Calculated properties

When the recoil ejection of H from the surface of pristine Cu(111) after an uptake of 4.6 H atoms nm⁻² (outward normal impulse on an outermost hydrogen atom bound to the surface via 3 copper neighbors, recoil energy 2.782 eV, one trajectory in a 0.66 nm² simulation cell at 0 K) is calculated with r2SCAN molecular dynamics, the max. H restoring force is 1.97 eV/Å, the vertical distance risen by H at the point of strongest force is 0.89 Å, the outgoing angle θ$_{out}$ measured from the normal as the H gets clear of the surface is 1 degrees, the E$_{kin}$,∥(H) on clearing the surface is 0.00 eV, the kinetic energy of the substrate when H clears the surface is 0.01 eV and the largest displacement of any substrate atom when the hydrogen atom breaks free of the surface is 0.03 Å.
When the recoil ejection of H from the surface of α-quartz SiO2(10-10) with 7.6 vicinal silanols per nm² (single trajectory, topmost H bonded to 1 surface O atom and given 7.694 eV of kinetic energy along the outward normal, 1.31 nm² supercell, T = 0 K) is calculated with r2SCAN molecular dynamics, the max. H restoring force is 5.53 eV/Å, the vertical distance risen by H at the point of strongest force is 1.15 Å, the outgoing angle θ$_{out}$ measured from the normal as the H gets clear of the surface is 68 degrees, the E$_{kin}$,∥(H) on clearing the surface is 1.51 eV, the kinetic energy of the substrate when H clears the surface is 0.09 eV and the largest displacement of any substrate atom when the hydrogen atom breaks free of the surface is 0.18 Å.
When the recoil ejection of H from the surface of Si(100)-(2×1), with one H on each dimer atom (kick 25° from the outward normal at a random open azimuth to the H atom, which has 1 H-Si bond to the surface and is outermost, 1.18 nm² cell at 0 K, one trajectory after a recoil of 3.866 eV) is calculated with r2SCAN molecular dynamics, the max. H restoring force is 2.80 eV/Å, the vertical distance risen by H at the point of strongest force is 0.56 Å, the outgoing angle θ$_{out}$ measured from the normal as the H gets clear of the surface is 52 degrees, the E$_{kin}$,∥(H) on clearing the surface is 0.19 eV, the kinetic energy of the substrate when H clears the surface is 0.02 eV and the largest displacement of any substrate atom when the hydrogen atom breaks free of the surface is 0.10 Å.
We ran r2SCAN molecular dynamics on the recoil ejection of H from the surface of pristine W(110) after an uptake of 3.5 H atoms nm⁻² (outward normal impulse on an outermost hydrogen atom bound to the surface via 3 tungsten neighbors, recoil energy 3.352 eV, one trajectory in a 0.85 nm² simulation cell at 0 K) and found that its max. H restoring force is 2.08 eV/Å, its vertical distance risen by H at the point of strongest force is 0.98 Å, its outgoing angle θ$_{out}$ measured from the normal as the H gets clear of the surface is 26 degrees, its E$_{kin}$,∥(H) on clearing the surface is 0.04 eV, its kinetic energy of the substrate when H clears the surface is 0.01 eV and its largest displacement of any substrate atom when the hydrogen atom breaks free of the surface is 0.02 Å.
We ran r2SCAN molecular dynamics on the recoil ejection of H from the surface of Si0.5Ge0.5(100)-(2×1), with one H on each dimer atom, then modified (added HF: 0.8 per nm²) (kick along the outward normal to the H atom, which has 1 H-Ge bond to the surface and is outermost, 1.22 nm² cell at 0 K, one trajectory after a recoil of 3.333 eV) and found that its max. H restoring force is 2.69 eV/Å, its vertical distance risen by H at the point of strongest force is 0.53 Å, its outgoing angle θ$_{out}$ measured from the normal as the H gets clear of the surface is 27 degrees, its E$_{kin}$,∥(H) on clearing the surface is 0.05 eV, its kinetic energy of the substrate when H clears the surface is 0.02 eV and its largest displacement of any substrate atom when the hydrogen atom breaks free of the surface is 0.03 Å.